Computed values

Task: estimate the CCSD(T)//PBE0-D3(BJ) result for the gas-phase reaction TaH3Cp2 → TaH2Cp2 + H (remark: not checked against measurements).
Answer: reaction enthalpy at 298 K 269.2 kJ/mol

Q: What does CCSD(T)//PBE0-D3(BJ) give for the gas-phase reaction Rh(acac)(chd) + H2 → RhH(chd) + Hacac (acac: acetylacetonato, chd: 1,3-cyclohexadiene) (remark: not checked against measurements)?
A: The reaction enthalpy at 298 K is 184.7 kJ/mol.